DFT results

Within r2SCAN+rVV10, Na2BaSnCl6 (R3) (on the lattice of Na2SrSnCl6) is found to have a theoretical E_g of 3.99 eV.